Calculated properties

Zr₂Se₃S₃ (Pm) | r2SCAN+rVV10 | elastic tensor component C46: 1.6 GPa
Mg₂FePtO₆ (R3) | r2SCAN+U | N_3d(EF) of Fe in states/(eV·Fe atom): 0.24 | N_5d(EF) of Pt in states/(eV·Pt atom): 0.93 | N_2p(EF) of O in states/(eV·O atom): 0.39